First-principles data

B0.44Si0.3Al0.26OxNy glass (N/(N+O) = 0.23) by r2SCAN (remark: a learned potential made the glass) → static dielectric constant 5.68